We ran r2SCAN+rVV10 on Ca4Sb2O [P2_1/m, #11] and found that its ΔHf is -1.74 eV per atom.
We ran r2SCAN meta-GGA on Ni4ZnP3 [Pm] and found that its K0 is 153 GPa.
We ran r2SCAN meta-GGA on Ni3Zr3Sb4 [I-43d, #220] and found that its crystallographic density Dx is 8.28 g/cc, its decomposition energy (negative if stable) is 16 meV per atom and its cohesive energy per atom is 4.84 eV per atom.
We ran r2SCAN meta-GGA on PtBe3 [I4/mmm] and found that its calculated bandgap is 0.00 eV.
We ran r2SCAN meta-GGA on ReCa3N3 [P6_3/m, #176] and found that its volume is 17.1 Å³ per atom.
When In2Zn3S6 [P3m1, #156] is calculated with r2SCAN+rVV10, the crystallographic density Dx is 4.38 g/cc, the decomposition energy (negative if stable) is 78 meV per atom and the cohesive energy per atom is 3.43 eV per atom. In the lab, In2Zn3S6 (hexagonal) shows a density of 4.23 g/cm³.
When USc3N4 [I4/mmm, #139] is calculated with r2SCAN meta-GGA, the crystallographic density Dx is 7.26 g/cc, the decomposition energy (negative if stable) is 47 meV per atom, the cohesive energy per atom is 6.55 eV per atom and the electronic density of states at the Fermi level N(EF) is 0.45 per eV per atom.
We ran r2SCAN+U on Mn4Ca5O10 [C2/m, #12] and found that its magnetic moment is 0.00 μ_B/atom.
When Mo5P3S2 [P-6m2, #187] is calculated with GGA-PBE, the volume is 14.6 Å³ per atom.
We ran GGA-PBE on MnS2 [Pa-3, #205] and found that its magnetic moment is 0.33 μ_B/atom.
We ran GGA-PBE on LuCN2Cl [Cmmm, #65] and found that its ΔHf is -1.14 eV per atom.
We ran GGA-PBE on Li4Ba3As4 [Immm] and found that its magnetic moment is 0.00 μ_B/atom.
When Ba3MoTc2O9 [P4/mmm] is calculated with r2SCAN+U, the magnetic moment is 0.00 μ_B/atom.
When HgRb2Se2 [Ibam, #72] is calculated with HSE06 hybrid DFT, the calculated minimum direct energy gap is 2.23 eV.
When PdRhMnSb [F-43m, #216] is calculated with r2SCAN meta-GGA, the volume is 16.0 Å³ per atom.
We ran r2SCAN+U on PdFeO2 [R-3m, #166] and found that its ΔHf is -1.17 eV per atom.